Computed values

Zr3Ta5N8 (zirconium tantalum nitride) in Amm2
functional: HSE06 hybrid DFT
calculated bandgap: 0.00 eV

Hf3TaS2Te5Se in Pm
functional: DFT-LDA
average DOS within approximately ±0.4 eV of the Fermi level: 0.409 states/eV per atom

La-Ga-Al-Pb compound La2GaAl2Pb in P-6m2, lattice fixed to that of La2GaAl2Ge
functional: TM
calculated bandgap: 0.00 eV

HfInS2 (hafnium indium sulfide) in R-3m
functional: PET-OMat-S (machine-learned potential)
lowest q = 0 optical phonon frequency ν_opt (minus sign if imaginary): 17.18 cm⁻¹

CdGePSb in I212121
functional: TASK
calculated lowest direct bandgap: 0.617 eV

Ba3Zn2Pb2Ge2 (barium zinc lead germanide) in Cm, lattice fixed to that of Ba3Zn2Sn2Pb2
functional: HSE06 hybrid DFT
average DOS within approximately ±0.2 eV of the Fermi level: 0.112 states/eV per atom

CsLuCl2Br2 in R3m
functional: MACE-MPA-0 (machine-learned potential)
C11: -21.89 GPa
C12: 68.16 GPa
C13: 15.39 GPa
C33: 31.53 GPa
C44: 9.88 GPa

LaY2RhPd2In3 in Amm2
functional: MACE-MPA-0 (machine-learned potential)
cell volume per atom: 22.9 Å^3/atom

Co-Pt-Cu compound Co4Pt5Cu in P4/mmm, +3% (001) biaxial strain, out-of-plane dimension fixed
functional: HISS
average DOS within approximately ±0.2 eV of the Fermi level: 0.329 states/eV per atom
spin polarization around the Fermi energy: -34.84 %
maximum site-projected spin moment: 2.516 μ_B

Mg-Sc-Zr compound MgScZr in I4mm
functional: MACE-MPA-0 (machine-learned potential)
formation enthalpy: -0.05 eV per atom

rutile MoO2 in P42/mnm
functional: TM
average DOS within approximately ±0.2 eV of the Fermi level: 0.234 states/eV per atom
spin polarization around the Fermi energy: 88.87 %
maximum site-projected spin moment: 1.802 μ_B

Sr2Fe2CP2 in C2/m
functional: r2SCAN meta-GGA
average DOS within approximately ±0.2 eV of the Fermi level: 0.530 states/eV per atom

Ir-Cu-Al compound Ir3CuAl4 in P4/mmm
functional: DFT-LDA
average DOS within approximately ±0.4 eV of the Fermi level: 0.223 states/eV per atom

lead monosulfide (PbS) in P63mc, (0001) plane strained biaxially by -1%
functional: r2SCAN+rVV10
conduction-band effective mass: 0.20 m0
lab value: unstrained PbS (halite, Fm-3m): electron mass = 0.16 m_e (density-of-states)

La4Bi3Te (lanthanum bismuth telluride) in Cmmm
functional: DFT (PBEsol)
average DOS within approximately ±0.4 eV of the Fermi level: 0.357 states/eV per atom
ΔE vs. I4/mmm order: 2.347 meV atom⁻¹

Ta-W-Ti compound Ta3W3Ti2 in Immm, at 4 gigapascals
functional: r2SCAN meta-GGA
maximum distance from Ti to its first-shell neighbors: 3.302 Å
relative volume variation: -1.853 %